First-principles data

| crystal | space group | case | functional | remark | result |
|---|---|---|---|---|---|
| CaNi2RuO6 | R3, rhombohedral | - | PBEsol | doubtful | density of states within about 0.4 eV of the Fermi level 0.584 states/eV per atom; spin polarisation near the Fermi level 4.63 %; largest spin moment on one atom 1.131 μB |
| RbMgAgTe2 | I-4m2 | (100) surface, 6.7 Å film | PBEsol | - | ionization potential 3.65 eV |
| A15 chromium | - | substitutional Pb dopant (14-fold site), sublattice concentration 1/32 | HSE06 | doubtful: it includes the strain energy of another functional's geometry | substitution energy 3.57 eV |
| Zr4IrGa | P4/mcc, tetragonal | neutral antisite Zr on the Ga sublattice, 24-atom supercell | r2SCAN | - | density of states within about 0.4 eV of the Fermi level 1.076 states/eV per atom |
| Fe2Co4CGe2 | - | (101) film, about 12 Å thick ({111} on the underlying cubic axes), with Ir for the outermost Co | HSE06 | - | density of states within about 0.2 eV of the Fermi level 0.146 states/eV per atom; spin polarisation near the Fermi level 80.94 %; largest spin moment on one atom 2.933 μB |
| Ag2SbAlTe4 | I-4, tetragonal | Zn atom occupying an Ag lattice site (site 2 of 2), sublattice concentration 1/10 | r2SCAN | doubtful: the moment doesn't fit the electron count, so bands are partly filled on this k-mesh | net spin moment of the cell 0.750 μB; largest spin moment on one atom 0.060 μB |
| In3Ga2Sb5 | Cm, monoclinic | neutral Ga self-interstitial, 30-atom supercell | r2SCAN | - | largest shift of a host atom 0.176 Å |
| La2RhNiB2N2 | P-4m2 | - | HSE06 | - | density of states within about 0.4 eV of the Fermi level 0.224 states/eV per atom; shear modulus (Hill average) 82.39 GPa; Young's modulus (Hill average) 212.7 GPa; elastic constant C11 256.4 GPa; elastic constant C12 116.2 GPa; elastic constant C13 122.1 GPa |
| KScS2 | R-3m, rhombohedral | (11-20) surface, t_film = 9.5 Å | r2SCAN | - | ionization potential 4.66 eV |
| InSeF | C2/m, monoclinic | - | PBEsol+D3(BJ) | doubtful | hole mass (harmonic mean over directions) 0.732 m_e |
| Sr2YSbO6 | R-3, rhombohedral | (11-20) surface, t_film = 11.7 Å | SevenNet-l3i5+D3(BJ) (machine-learned potential) | - | surface energy 1.37 J/m2 |
| Hf3NbCN2 | Imm2, orthorhombic | (010) surface, t_film = 4.5 Å | r2SCAN | - | density of states within about 0.2 eV of the Fermi level 0.419 states/eV per atom |
| Ba5InGa2 | I4/mcm, tetragonal | neutral O in an interstitial position, 32-atom supercell | PBEsol | doubtful: it relaxed to a cell whose proportions differ from the given one's by over 8% | density of states within about 0.4 eV of the Fermi level 1.091 states/eV per atom |
| Fe4Pt3Pd2 | C2/m, monoclinic | (001) surface, t_film = 7.7 Å | EAM (force field) | - | surface energy 3.11 J/m2 |
| Sc4InAl2N7 | Cm | neutral Sc vacancy (site 4 of 4), 42-atom cell, from the pure elements | WC | doubtful: it includes the strain energy of another functional's geometry | formation energy 9.10 eV |
| AgAsS | Pnma | neutral As-on-S antisite, 48-atom cell | HSE06 | - | calculated widest gap near the Fermi level 0.356 eV; calculated gap between filled and empty levels 0.000 eV |